Simulation summary

compound	symmetry	method	bulk modulus [GPa]
Sr-Ag-Zn compound SrAg<sub>5</sub>Zn	I-4m2	DFT (PBEsol)	81